First-principles data

formula, symmetry, functional, result
AgNa2ICl6, P1, r2SCAN+rVV10, average partial charge on sodium by Bader partitioning 0.89 e; average partial charge on silver by Bader partitioning 0.64 e; average partial charge on iodine by Bader partitioning 1.08 e; average partial charge on chlorine by Bader partitioning -0.58 e
lithium copper iodide Li4CuI5, R3m, r2SCAN+rVV10, average partial charge on lithium by Bader partitioning 0.89 e; average partial charge on copper by Bader partitioning 0.39 e; average partial charge on iodine by Bader partitioning -0.79 e
Pd9Ba3SbP2, P-3m1, DFT-r2SCAN, average partial charge on barium by Bader partitioning 1.33 e; average partial charge on palladium by Bader partitioning -0.40 e; average partial charge on antimony by Bader partitioning 0.04 e; average partial charge on phosphorus by Bader partitioning -0.20 e
Sr-Pt-Zn-Al compound SrPtZnAl, R3m, DFT-r2SCAN, average partial charge on strontium by Bader partitioning 1.39 e; average partial charge on platinum by Bader partitioning -2.72 e; average partial charge on zinc by Bader partitioning -0.31 e; average partial charge on aluminum by Bader partitioning 1.63 e
Y-Ag-In compound Y6AgIn2, P42/mnm, DFT-r2SCAN, average partial charge on yttrium by Bader partitioning 1.05 e; average partial charge on silver by Bader partitioning -1.71 e; average partial charge on indium by Bader partitioning -2.20 e
Ba-Rh-Pd-In compound BaRhPdIn2, P4/nmm, DFT-r2SCAN, average partial charge on barium by Bader partitioning 1.28 e; average partial charge on rhodium by Bader partitioning -1.06 e; average partial charge on palladium by Bader partitioning -0.77 e; average partial charge on indium by Bader partitioning 0.28 e
Y-Ni-Rh compound Y2NiRh3, R-3m, DFT-r2SCAN, average partial charge on yttrium by Bader partitioning 1.62 e; average partial charge on nickel by Bader partitioning -0.36 e; average partial charge on rhodium by Bader partitioning -0.96 e
SnNbS2, P63/mmc, DFT-r2SCAN, average partial charge on tin by Bader partitioning 0.43 e; average partial charge on niobium by Bader partitioning 1.57 e; average partial charge on sulfur by Bader partitioning -1.00 e
scandium iron germanide Sc4FeGe8, Pmm2, DFT-r2SCAN, average partial charge on scandium by Bader partitioning 1.52 e; average partial charge on iron by Bader partitioning -0.27 e; average partial charge on germanium by Bader partitioning -0.73 e
Sc-Pd-Ag-Al compound ScPd2AgAl2, P-3m1, DFT-r2SCAN, average partial charge on scandium by Bader partitioning 1.63 e; average partial charge on palladium by Bader partitioning -1.95 e; average partial charge on silver by Bader partitioning -0.61 e; average partial charge on aluminum by Bader partitioning 1.44 e
AgSb3S6, P21/m, DFT-r2SCAN, average partial charge on silver by Bader partitioning 0.54 e; average partial charge on antimony by Bader partitioning 1.36 e; average partial charge on sulfur by Bader partitioning -0.77 e
VPd12Au3, P4/mmm, DFT-r2SCAN, average partial charge on vanadium by Bader partitioning 1.33 e; average partial charge on palladium by Bader partitioning -0.07 e; average partial charge on gold by Bader partitioning -0.17 e